compound, space group, case, theory, remark, result
tetragonal platinum(II) sulfide, -, "silicon atom occupying a sulfur lattice site, sublattice concentration 1/16", vdW-DF-cx, doubtful, net spin moment of the cell 0.290 μB; largest spin moment on one atom 0.029 μB
Sr2CdO3, P-3m1, -, r²SCAN+rVV10, -, calculated band gap 2.76 eV
rock-salt potassium bromide(001) surface, -, t_film = 16.4 Å, PBEsol+D3(BJ), -, surface energy 0.30 J/m2
Cu1 Pd3 Se6, R3, "chlorine atom occupying a selenium lattice site (site 1 of 2), sublattice concentration 1/24", r2SCAN meta-GGA, -, density of states within about 0.4 eV of the Fermi level 0.436 states/eV per atom
4H-GeC, P63mc, "neutral Ge vacancy (site 1 of 2), 32-atom cell", r2SCAN meta-GGA, -, calculated widest gap near the Fermi level 0.689 eV; calculated gap between filled and empty levels 0.000 eV
Mn1 Pd6 Ti1 Zn8, I4/mmm, -, BEEF-vdW, doubtful, volume 14.9 Å³/atom
Co1 Ni1 P2 Sr1(100) surface, I-4m2, t_film = 3.8 Å, GGA-PBEsol, -, density of states within about 0.2 eV of the Fermi level 0.759 states/eV per atom; largest spin moment on one atom 0.000 μB
S8 Sn3 V1, R-3m, "neutral copper in an interstitial position, 24 atoms per supercell", AM05, -, density of states within about 0.4 eV of the Fermi level 0.365 states/eV per atom; spin polarisation near the Fermi level 71.23 %; net spin moment of the cell 3.001 μB; largest spin moment on one atom 1.302 μB
WAlO4, C2/m, "Bi substituting for W, 1 in 8", r²SCAN+SOC, -, substitution energy 6.20 eV
NbSn3S8, C2/m, "sheet, 1 layer", r²SCAN+D3(BJ), -, formation energy -0.64 eV/atom
HfZrMoIr, F-43m, "(110) surface, 4.6 Å film", GGA-PBEsol, -, work function 4.23 eV
BaPdI4O12, P1, "Sn substituting for I (site 3 of 4), 8.33% Sn", DD-RSH-CAM, -, calculated gap between filled and empty levels 2.804 eV; net spin moment of the cell 1 μB; largest spin moment on one atom 0.494 μB
CsLiTlBi, R3m, -, GGA-PBEsol, -, bulk modulus 17 GPa
Rh4 Sb1 Sn3 Sr2, C222, "lead atom occupying a tin lattice site (5-fold site), sublattice concentration 1/9", HISS, -, density of states within about 0.4 eV of the Fermi level 0.381 states/eV per atom
Au3 V1(101) surface, P4/nmm, t_film = 9.1 Å, HSE06 hybrid DFT, -, calculated band gap 0.00 eV
As1 Ti2(001) surface, Pnma, t_film = 16.3 Å, HSE06 hybrid DFT, -, work function 4.07 eV
In2AlAs3, Cm, "Hg substituting for Al, 1 in 5", PET-OMat-S (machine-learned potential), -, substitution energy 1.55 eV
W5GeSi9, I4mm, -, r²SCAN+SOC, -, density of states within about 0.4 eV of the Fermi level 0.112 states/eV per atom
Zr2VTe6, C2/m, "sheet, 1 layer", rVV10, -, density of states within about 0.2 eV of the Fermi level 0.597 states/eV per atom; spin polarisation near the Fermi level 67.16 %; largest spin moment on one atom 1.617 μB
Pt2AuTe3, P-3m1, "(0001) surface, 10.2 Å film", SOGGA, doubtful: it includes the strain energy of another functional's geometry, surface energy 0.36 J/m2
Cs2SrZn2S4, C2/m, -, PET-OMat-S (machine-learned potential), -, shear modulus (Hill average) 14.03 GPa; Young's modulus (Hill average) 35.26 GPa; Poisson's ratio (Hill average) 0.257; longitudinal speed of sound in a polycrystal 3.316 km/s; transverse speed of sound in a polycrystal 1.897 km/s; elastic Debye temperature 204.3 K
Ga4 Sr3(010) surface, Immm, t_film = 11.8 Å, PET-OMat-S (machine-learned potential), -, surface energy 0.56 J/m2
chromium gallium carbide(11-20) surface, R-3m, t_film = 4.3 Å, HSE06 hybrid DFT, doubtful, work function 4.30 eV
Bi3 Ga4 P1, P-43m, -, r2SCAN meta-GGA, -, lattice constant a 6.120 Å; density 6.788 g/cm³; mean distance to the nearest neighbour 2.556 Å; mean distance from Bi to its 4 nearest neighbours 2.720 Å
Cu1 Pt1, I41/amd, "neutral copper vacancy, 32 atoms per supercell", GGA-PBEsol, -, density of states within about 0.4 eV of the Fermi level 0.913 states/eV per atom
chromium disulfide, R3m, "isolated sheet, number of layers: 3", HSE06+D3, doubtful, hole mass (harmonic mean over directions) 2.291 m_e
Ag1 Ga3 La2 Pt4, P-4m2, -, GGA-PBEsol, -, volume 19.3 Å³/atom
Ge2 Hf1 Ru3 Si1 Zr2, Amm2, -, HSE06 hybrid DFT, -, volume 16.0 Å³/atom
As2 Ga5 P1 Sb2(100) surface, I-4m2, t_film = 8.2 Å, SOGGA, -, electron affinity 4.08 eV
As3 Ga5 In2 P4, Cm, "zinc atom occupying a gallium lattice site (site 2 of 5), sublattice concentration 1/10", r2SCAN meta-GGA, -, lattice constant a 17.65 Å; lattice constant b 3.947 Å; lattice constant c 9.843 Å; mean distance from the doped site to its 4 nearest neighbours 2.407 Å; change in volume per atom -0.354 %
Ge4 La2 Ni3 Pt1, C222, -, r²SCAN+SOC, -, density of states within about 0.4 eV of the Fermi level 0.577 states/eV per atom
Cu1 S1 Sc1 Se1, C2/m, -, HSE06 hybrid DFT, -, calculated smallest direct gap 1.843 eV